Within HSE06 hybrid DFT, N substituting for O (site 1 of 3) in Rb2NaMnO4 (space group P21/m) (1 in 16) is found to have a computed max. energy gap near EF of 2.298 eV, a computed gap between the highest occupied and lowest unoccupied levels of 2.298 eV, a net spin magnetization integrated over the cell of 7 Bohr magnetons and a largest atomic spin magnetic moment of 1.635 Bohr magnetons.

Within MACE-MPA-0 (machine-learned potential), MnRuSnTi (space group F-43m) is found to have a K0 of 167 GPa.

Within DFT (PBEsol), a neutral S-on-B antisite in SrYBS4 (space group P21/m) (28-atom cell) is found to have a computed max. energy gap near EF of 0.885 eV and a computed gap between the highest occupied and lowest unoccupied levels of 0.176 eV.

Within BEEF-vdW, a (110) slab of Fe2NiSe4 (space group C2/m) (9.9 Å film) (remark: doubtful: it includes the strain energy of another functional's geometry) is found to have a γ_surf of 0.39 J/m².

Cd(Ti) (next to 9 Pd and 5 Ti) in Pd5Ti3 (space group P4/mmm) (16.7% Cd) was studied in DFT-LDA, where its DOS near EF (about ±0.4 eV) equals 0.676 states/eV per atom.

Within r2SCAN meta-GGA, neutral B(i) in InPd5 (space group R32) (24-atom cell) is found to have a DOS near EF (about ±0.4 eV) of 0.564 states/eV per atom.

Within HSE06 hybrid DFT, BaCa4Te5 (space group C2/m) is found to have a computed Eg of 2.26 eV.

A (10-10) slab of RhS2Te (space group R-3m) (10.2 Å film) was studied in r2SCAN meta-GGA, where its γ_surf equals 0.79 J/m².

Cu(Ir) (next to 2 In and 10 Ir) in InIr8 (space group I4/mmm) (1 in 24) was studied in HSE06 hybrid DFT, where its ΔE_sub equals -0.04 eV.

Within HSE06 hybrid DFT, a thin film exposing the (100) face of AsNbNi (about 9 Å thick, with P for the outermost As) is found to have a work function of 4.93 eV.

Within AM05, a (100) slab of B2Ta2W (space group P4/mbm) (12.1 Å film) (remark: doubtful: it includes the strain energy of another functional's geometry) is found to have a γ_surf of 4.21 J/m².

Within r2SCAN meta-GGA, CrF6Nb (space group P4/mmm) is found to have a net spin moment of 0.20 Bohr magnetons per atom.